r²SCAN gives SrZnB2O5 (space group C2) a max. principal κL (300 K, BTE, r2SCAN) of 4.16 W/m-K, a directionally averaged lattice thermal conductivity κl at 300 K for a monoisotopic composition (Peierls–Boltzmann equation, r2SCAN) of 3.03 W/m-K, a 4-phonon to total scattering rate ratio for heat-carrying modes (phonon BTE, r2SCAN, 300 K) of 17.5 %, a r2SCAN BTE mean free path Λ50 at 50% thermal conductivity accumulation at 300 K of 22.0 nm, a phononic thermal conductivity κph parallel to the crystallographic a axis at 300 K from the BTE at the r2SCAN level of 4.15 W/m-K and a BTE-calculated b-direction phonon thermal conductivity κph at 300 K in r2SCAN of 2.70 W/m-K.

r2SCAN+rVV10 predicts that TlLaTe2 (space group R-3m) has a max. principal κL (300 K, BTE, r2SCAN) of 1.25 W/m-K.

r²SCAN predicts that NaGaGe2O6 clinopyroxene has a max. principal κL (300 K, BTE, r2SCAN) of 4.68 W/m-K.

r2SCAN+rVV10 gives CdInSbTe (space group Pmn21) (temperature: 300) a max. principal κL (300 K, BTE, r2SCAN) of 5.06 W/m-K, a directionally averaged lattice thermal conductivity κl at 300 K for a monoisotopic composition (Peierls–Boltzmann equation, r2SCAN) of 4.64 W/m-K, a 4-phonon to total scattering rate ratio for heat-carrying modes (phonon BTE, r2SCAN, 300 K) of 23.5 %, a r2SCAN BTE mean free path Λ50 at 50% thermal conductivity accumulation at 300 K of 162.1 nm, a phononic thermal conductivity κph parallel to the crystallographic a axis at 300 K from the BTE at the r2SCAN level of 5.06 W/m-K and a BTE-calculated b-direction phonon thermal conductivity κph at 300 K in r2SCAN of 4.09 W/m-K.